First-principles data

Within PBE, TaP4 in P4/mmm is found to have a calculated band gap of 0.00 eV. monoclinic V2Nb4Rb2O13 in C2/m was studied in PBE+U, where its enthalpy of formation equals -2.80 eV atom⁻¹.